According to r2SCAN, ScRuPdIn (F-43m, no. 216) has a shear modulus of 65.3 GPa, a Young's modulus (Y) of 172 GPa, a Poisson's ratio (μ) of 0.31, a ρ of 9.12 g/cm³, a bulk modulus (K) of 153 GPa and a universal elastic anisotropy index of 0.46.
At the r2SCAN level, Ta2VFe3 (P6_3/mmc, no. 194) shows a shortest Fe–Fe distance of 2.40 angstrom, a V–Fe nearest-neighbor distance of 2.46 angstrom and a Ta–V nearest-neighbor distance of 2.86 angstrom.
According to r2SCAN, Sc2Co2Ni15 (R-3m, no. 166) has a magnetic moment per atom of 0.59 μB/atom.
According to r2SCAN, W5RuIr6 (Immm, no. 71) has a W–Ru nearest-neighbor distance of 2.73 angstrom, a Ru–Ir nearest-neighbor distance of 2.74 angstrom, a W–Ir nearest-neighbor distance of 2.74 angstrom and a shortest W–W distance of 2.74 angstrom.